- Al$_{3}$B$_{2}$P$_{4}$Sb (space group R3m, #160), on the lattice of Al3B2As4Sb: HSE06 calculated band gap 0.00 eV
- Au$_{5}$Tl (space group Cmmm, #65): HSE06 calculated band gap 0.00 eV
- Ti$_{6}$HfNb$_{2}$In$_{3}$ (space group Cmmm, #65), -2.4% biaxial strain in the (001) plane: HSE06 calculated band gap 0.00 eV
- Sn2PbSiO8 (space group C2/m): PBEsol (remark: doubtful: two programs disagree under PBEsol) calculated band gap 0.28 eV